{"formula": "Mo(110)-(2×1) with 0.5 ML of O in threefold hollow sites", "case": "N atom (in C6H18HfN3; bonded to 2 C and Hf, and to Mo of the surface) of reacted Hf(NMe2)4 (split into C6H18HfN3 (on Mo and O) and C2H6N (on Mo)), coverage 0.89 per nm²", "xc": "PBEsol ΔSCF on r²SCAN+rVV10 geometries", "remark": "its lab check passed, but had no case like this; other products may be lower", "BE(N 1s) relative to the Fermi edge with single-line experimental calibration [eV]": 398.41}
{"formula": "β-Si3N4(0001) with 6.0 NH2 and 6.0 NH per nm²", "case": "surface N atom (bonded to 2 H and Si, and to Ga of the adsorbate; donating an H bond to N; level with the adsorbate-free surface's top heavy atom) beside the adsorbed product of the step N-GaEt2* + NH3 → N-GaEt(NH2)* + C2H6 (earlier: GaEt3 binds at N-H and loses Et as C2H6), coverage 0.67 per nm²", "xc": "r²SCAN ΔSCF on r²SCAN+rVV10 geometries", "remark": "its lab check passed, but had no case like this; the product may have lower forms", "N 1s binding energy (referenced to the vacuum level of the adsorbate-free surface, calibrated to one measured line) [eV]": 403.01, "N 1s CLS relative to the substrate component [eV]": 2.59, "N 1s CLS in the initial-state approximation, relative to the substrate peak [eV]": 1.91, "N 1s final-state shift vs. the substrate line [eV]": 0.68}
{"formula": "sandwich of non-crystalline ZrO2 between TiN(001) slabs (oxygen content raised by 5.2 atoms per nm²)", "case": "N atom (bonded to 6 Ti at 2.11 to 2.23 Å; 2.2 Å into the electrode from the electrode's outer plane) in a stack", "xc": "PBEsol ΔSCF on r²SCAN geometries", "remark": "atoms' shifts narrowly missed their lab check; one small model of the interface", "N 1s XPS peak position in binding energy (EF = 0, calibrated to one measured peak) [eV]": 397.17, "N 1s core-level shift (CLS) with respect to the mean line inside the electrode [eV]": -0.32, "initial-state ΔBE(N 1s) vs. mean line in the electrode interior [eV]": -0.26, "final-state relaxation contribution to the N 1s binding-energy shift with respect to the average line inside the electrode [eV]": -0.06}
{"formula": "bare NiAl(110)", "case": "N atom (bonded to 2 C and Si, and to Al of the surface) of intact adsorbed SiH2(NMe2)2, coverage 1.08 per nm²", "xc": "r²SCAN ΔSCF on r²SCAN+rVV10 geometries", "remark": "its lab check passed, but had no case like this", "BE(N 1s) relative to the Fermi edge with single-line experimental calibration [eV]": 399.31}
{"formula": "NH2/NH3-terminated AlN(0001) (3:1, one adsorbate on each top Al atom)", "case": "surface N atom (bonded to 2 H and Al; accepting 3 H bonds from N, donating an H bond to N; level with the adsorbate-free surface's top heavy atom) beside reacted HF (split into F (on Al) and H (on N)), coverage 1.00 per nm²", "xc": "PBEsol ΔSCF on r²SCAN+rVV10 geometries", "remark": "its lab check passed, but had no case like this; the slab has an unscreened polarization field; the slab's own field lowers the top's lines by roughly 0.55 eV against the substrate's; other products may be lower", "N 1s binding energy (referenced to the vacuum level of the adsorbate-free surface, calibrated to one measured line) [eV]": 401.29, "N 1s CLS relative to the substrate component [eV]": 0.44}
{"formula": "clean CoSi2(111) with the surface stacking sequence Si/Co/Si", "case": "N atom (bonded to O and Co, and to Si and Co of the surface) of intact adsorbed Co(CO)3(NO), coverage 0.91 per nm²", "xc": "RPBE ΔSCF on r²SCAN+rVV10 geometries", "remark": "its lab check passed, but had no case like this; at best metastable, as a reacted form is lower", "BE(N 1s) relative to the Fermi edge with single-line experimental calibration [eV]": 398.63}
{"formula": "(101) face of alpha-cristobalite SiO2 carrying 4.9 hydroxyls per square nanometre as single silanols", "case": "N atom (in C16H36MgN4; bonded to 2 C and Mg; one of 2 alike) of reacted bis(N,N'-diisopropylacetamidinato)magnesium (turned into C16H36MgN4 (with H2 from the slab, on O)), coverage 0.61 per nm²", "xc": "PBEsol ΔSCF on r²SCAN+rVV10 geometries", "remark": "its lab check passed, but had no case like this; other products may be lower", "N 1s binding energy (referenced to the vacuum level of the adsorbate-free surface, calibrated to one measured line) [eV]": 404.20}
{"formula": "a-HfO2 (6.7 OH/nm²)", "case": "N atom (bonded to H and 2 C, and to Hf of the surface) of intact adsorbed HNMe2, coverage 0.84 per nm²", "xc": "PBEsol ΔSCF on r²SCAN+rVV10 geometries", "remark": "its lab check passed, but had no case like this; one small patch, and a learned potential made the glass", "N 1s binding energy (referenced to the vacuum level of the adsorbate-free surface, calibrated to one measured line) [eV]": 404.77}
{"formula": "GaN(10-10) slab with each top Ga terminated by a single OH and each top N by a single H", "xc": "r²SCAN ΔSCF on r²SCAN+rVV10 geometries", "remark": "its lab check passed, but had no case like this", "N 1s core ionization energy at an interior site around 6 Å deep (from the vacuum level, calibrated to one experimental peak) [eV]": 402.17}
{"formula": "hydroxylated (001) surface of anatase TiO2 with 4.7 terminal OH groups per nm²", "case": "N atom (in C4H12N2Ti; bonded to 2 C and Ti, and to Ti of the surface) of the adsorbed product of the step O-H* + O-Ti(NMe2)3* → (O)2Ti(NMe2)2* + HNMe2 (earlier: Ti(NMe2)4 binds at O-H and loses NMe2 as HNMe2), coverage 0.78 per nm²", "xc": "HSE06 ΔSCF on r²SCAN+rVV10 geometries", "remark": "its lab check passed, but had no case like this; the real surface's full reconstruction is left out; the product may have lower forms", "N 1s binding energy (referenced to the vacuum level of the adsorbate-free surface, calibrated to one measured line) [eV]": 403.80}
{"formula": "p(2×2) asymmetric-dimer reconstruction of clean Si(100)", "case": "N atom (bonded to 2 C and Zr, and to Si of the surface; one of 2 alike) of intact adsorbed Zr(NMe2)4, coverage 0.85 per nm²", "xc": "HSE06 ΔSCF on r²SCAN+rVV10 geometries", "remark": "its lab check passed, but had no case like this", "N 1s binding energy (referenced to the vacuum level of the adsorbate-free surface, calibrated to one measured line) [eV]": 404.29}
{"formula": "clean wurtzite ZnO(10-10)", "case": "N atom (in C9H24HfN3; bonded to 2 C and Hf, and to Zn of the surface; one of 2 alike) of the adsorbed product of the step Hf(NEtMe)4 → Hf(NEtMe)3* + NEtMe*, coverage 0.75 per nm²", "xc": "HSE06 ΔSCF on r²SCAN+rVV10 geometries", "remark": "its lab check passed, but had no case like this; the product may have lower forms", "N 1s binding energy (referenced to the vacuum level of the adsorbate-free surface, calibrated to one measured line) [eV]": 403.53}
{"formula": "pristine (-111) facet of m-ZrO2", "case": "N atom (in C2H6N; bonded to 2 C, and to Zr of the surface) of the adsorbed product of the step Hf(NMe2)4 → Hf(NMe2)3* + NMe2*, coverage 0.75 per nm²", "xc": "PBEsol ΔSCF on r²SCAN+rVV10 geometries", "remark": "its lab check passed, but had no case like this; the product may have lower forms", "N 1s binding energy (referenced to the vacuum level of the adsorbate-free surface, calibrated to one measured line) [eV]": 402.19}
{"formula": "hydroxylated α-Al2O3(0001), with 15.3 bridging OH per nm²", "case": "N atom (bonded to 2 C and Zr; accepting an H bond from O; one of 3 alike) of intact adsorbed Zr(NMe2)4, coverage 0.73 per nm²", "xc": "PBEsol ΔSCF on r²SCAN+rVV10 geometries", "remark": "its lab check passed, but had no case like this", "N 1s binding energy (referenced to the vacuum level of the adsorbate-free surface, calibrated to one measured line) [eV]": 402.11}
{"formula": "pristine NiSi(010) in the Pnma setting with b as the smallest lattice parameter", "case": "N atom (bonded to 2 H and N, and to Si of the surface) of intact adsorbed N2H4, coverage 0.89 per nm²", "xc": "r²SCAN ΔSCF on r²SCAN+rVV10 geometries", "remark": "its lab check passed, but had no case like this; the thin slab distorts; the surface is metastable, as it has a lower form; at best metastable, as a reacted form is lower", "BE(N 1s) relative to the Fermi edge with single-line experimental calibration [eV]": 401.53}
{"formula": "bare TiN(100) surface", "case": "surface N atom (bonded to 5 Ti, and to Hf of the adsorbate; 0.1 Å above the adsorbate-free surface's top heavy atom) beside intact adsorbed HfCl4, coverage 0.86 per nm²", "xc": "RPBE ΔSCF on r²SCAN+rVV10 geometries", "remark": "its lab check passed, but had no case like this", "BE(N 1s) relative to the Fermi edge with single-line experimental calibration [eV]": 397.70, "N 1s CLS relative to the substrate component [eV]": 0.48}